Computed values

r2SCAN+U predicts that Li4Pb3Ni3Nb2O16 (Cm, No. 8) (remark: the magnetic order is undecided) has a largest local moment of 1.67 μ_B, a spontaneous magnetization of 0.07 T and a ferromagnetic stabilization energy relative to the lowest competing magnetic order of -1 meV per magnetic atom.